{"compound": "MgVO3", "space_group": "Cmcm", "system": "point defect Ru_Mg, 1 in every 6 substituted", "method": "DFT-PBEsol", "total magnetic moment per cell [μB]": 6, "max. atomic spin moment m_s [μB]": 0.824}
{"compound": "CsBe2I5", "space_group": "C2", "system": "Te substituting for I (site 1 of 3), 1 in 20", "method": "DFT-r2SCAN", "total magnetic moment per cell [μB]": 1, "max. atomic spin moment m_s [μB]": 0.360}
{"compound": "anti-bixbyite Mg3N2", "system": "point defect Ge_N (site 2 of 2), 1 in every 16 substituted", "method": "r²SCAN+rVV10", "total magnetic moment per cell [μB]": 1, "max. atomic spin moment m_s [μB]": 0.256}
{"compound": "rhombohedral Al4C3", "space_group": "R-3m", "system": "point defect Cr_Al (4-fold site), 1 in every 36 substituted", "method": "AM05", "total magnetic moment per cell [μB]": 2.994, "max. atomic spin moment m_s [μB]": 2.286}
{"compound": "LaCrP2O8", "space_group": "P-3", "system": "neutral P vacancy, 36-atom cell", "method": "DFT-PBEsol", "total magnetic moment per cell [μB]": 4, "max. atomic spin moment m_s [μB]": 1.092}
{"compound": "KLiS", "space_group": "P63/mmc", "system": "Bi substituting for S, 1 in 8", "method": "DFT-PBEsol", "remark": "doubtful: the moment doesn't fit the electron count, so bands are partly filled on this k-mesh", "total magnetic moment per cell [μB]": 0.778, "max. atomic spin moment m_s [μB]": 0.242}
{"compound": "ZrGeO4", "space_group": "C2/c", "system": "point defect Bi_Ge, 1 in every 4 substituted", "method": "DFT-r2SCAN", "total magnetic moment per cell [μB]": 1, "max. atomic spin moment m_s [μB]": 0.184}
{"compound": "WMo3S2Te6", "space_group": "Imm2", "system": "neutral point defect V_Te (next to 3 Mo), 24-site supercell", "method": "DFT-r2SCAN", "remark": "doubtful: the moment doesn't fit the electron count, so bands are partly filled on this k-mesh", "total magnetic moment per cell [μB]": 2.125, "max. atomic spin moment m_s [μB]": 0.675}
{"compound": "wurtzite InAs", "space_group": "P63mc", "system": "Ta substituting for In, 1 in 18", "method": "AM05", "remark": "doubtful: the moment doesn't fit the electron count, so bands are partly filled on this k-mesh", "total magnetic moment per cell [μB]": 1.729, "max. atomic spin moment m_s [μB]": 0.846}
{"compound": "TlGeSbBr6", "space_group": "P312", "system": "neutral point defect Li_i, 27-site supercell", "method": "r²SCAN+D3(BJ)", "total magnetic moment per cell [μB]": 1, "max. atomic spin moment m_s [μB]": 0.128}
{"compound": "MgZn5S3Te3", "space_group": "P3m1", "system": "neutral Zn vacancy (site 4 of 5), 36-atom cell", "method": "MS1", "remark": "doubtful", "total magnetic moment per cell [μB]": 0.379, "max. atomic spin moment m_s [μB]": 0.056}
{"compound": "chalcopyrite CuAlSe2", "system": "point defect Ni_Cu, 10% Ni-doped", "method": "DFT-r2SCAN", "total magnetic moment per cell [μB]": 1, "max. atomic spin moment m_s [μB]": 0.874}